Simulation summary

When a film, in (11$\bar{2}$0) orientation, of TiTaZnC (about 9 Å thick (on the ordered crystal's own axes), with Al for the outermost Ti) is calculated with DFT-PBEsol, the near-Fermi-level density of states (DOS, window half-width ≈ 0.2 eV) is 0.503 states/eV per atom.
We ran DFT-PBEsol on Nb$_{5}$Mn (101) in P4/mmm, no. 123 (9.1 Å film) and found that its E$_{vac}$ − E$_{F}$ is 3.7 eV.
We ran hybrid DFT (HSE06) on the (001) surface of NaScGe2O6 in C2/c (5.3 Å film) and found that its E$_{vac}$ − E$_{CBM}$ is 3.1 eV.
We ran r²SCAN+D4 on LiC$_{12}$ in P6/mmm, no. 191 and found that its near-Fermi-level density of states (DOS, window half-width ≈ 0.4 eV) is 0.122 states/eV per atom.
We ran TM on Au7Cu2 in P-31m and found that its near-Fermi-level density of states (DOS, window half-width ≈ 0.4 eV) is 0.280 states/eV per atom.
When a nanosheet of Nb$_{4}$GeSe$_{8}$ in C2/m, no. 12 (1 layer) is calculated with hybrid DFT (HSE06), the near-Fermi-level density of states (DOS, window half-width ≈ 0.2 eV) is 0.375 states/eV per atom.
We ran DFT (r2SCAN) on Ru$_{5}$Rh (100) in C2/m, no. 12 (12.3 Å film) and found that its near-Fermi-level density of states (DOS, window half-width ≈ 0.2 eV) is 0.981 states/eV per atom.
We ran r²SCAN+SOC on $\mathrm{Va_{Si}}^{0}$ (next to 8 Mo and 2 Si) in NbVMo$_{8}$Si$_{6}$ in C2, no. 5 (32-atom cell, from the pure elements) (remark: doubtful: it includes the strain energy of another functional's geometry) and found that its E$_{f}$ is 2.4 eV.
We ran DFT-PBEsol on InAl$_{3}$Sb$_{2}$As$_{2}$ in P1, no. 1 and found that its formation energy per atom is -0.2 eV per atom.
When a Ru_Ga center in Al2 Ga1 In1 P4 in Pmm2, No. 25 (1 of 4 replaced) is calculated with DFT-PBEsol, the ΔE$_{sub}$ is 2.1 eV.
When a Sb_Se center in Ba1 O6 Se2 Sr1 in R-3, No. 148 (1 of 8 replaced) is calculated with DFT-PBEsol (remark: doubtful: the result may have an error that comes from the set-up or the analysis), the highest spin moment of any atom is 0.141 μ_B.
We ran DFT-PBEsol on Ge substituting for In in BaCu3InS4 in Ama2 (1 in 4) and found that its ΔE$_{sub}$ is 1.2 eV.
When Li$_{2}$NiIn (110) in F$\bar{4}$3m, no. 216 (8.7 Å film) is calculated with DFT-PBEsol, the surface energy σ is 1.0 J m-2.
We ran PET-OMAD-S (machine-learned potential) on Rh$_{2}$Zn in I4/mmm, no. 139 and found that its formation energy per atom is -0.2 eV per atom.
When Rh substituting for Ge in A15 V3Ge in Pm-3n (1 in 8) is calculated with r²SCAN+SOC, the ΔE$_{sub}$ is 0.1 eV.
We ran HISS+SOC on a sheet of Sb2Te5 in C2/m (3 layers) and found that its calculated minimum direct band gap is 0.846 eV.
When Au$_{3}$In$_{3}$BiSb$_{2}$ in P3m1, no. 156 is calculated with HISS (remark: doubtful), the near-Fermi-level density of states (DOS, window half-width ≈ 0.4 eV) is 0.355 states/eV per atom.
When $\mathrm{Re_{Mn}}$ in MnGaGe in P4/nmm, no. 129 (1 in 8) is calculated with hybrid DFT (HSE06) (remark: doubtful: it includes the strain energy of another functional's geometry), the ΔE$_{sub}$ is 0.7 eV.
We ran DFT-PBEsol on O substituting for F in Cs2NaTlF6 in Fm-3m (4.17% O) and found that its total spin moment m$_{s}$ of the cell is 1 μ_B and its highest spin moment of any atom is 0.878 μ_B.
We ran optB88-vdW on $\mathrm{Va_{N}}^{0}$ (site 3 of 4) in V$_{3}$Mo$_{5}$N$_{8}$ in P2/m, no. 10 (32-atom cell) and found that its near-Fermi-level density of states (DOS, window half-width ≈ 0.4 eV) is 0.417 states/eV per atom.
When a nanosheet of HfNb$_{2}$Se$_{6}$ is calculated with hybrid DFT (HSE06), the E$_{vac}$ − E$_{F}$ is 5.4 eV.
We ran DFT-PBEsol on Cu$_{2}$Ni$_{3}$Sn$_{2}$ (010) in Cm, no. 8 (9.7 Å film) and found that its surface energy σ is 1.3 J m-2.
We ran MS-B86bl on Au$_{3}$InSb$_{2}$ (110) in I4/mmm, no. 139 (11.2 Å film) and found that its near-Fermi-level density of states (DOS, window half-width ≈ 0.2 eV) is 0.456 states/eV per atom.
When rock-salt CdO is calculated with r²SCAN+D3(BJ) (remark: doubtful: the average over energy may be far from the value at the Fermi level itself, and can even change the other way), the near-Fermi-level density of states (DOS, window half-width ≈ 0.4 eV) is 0.237 states/eV per atom.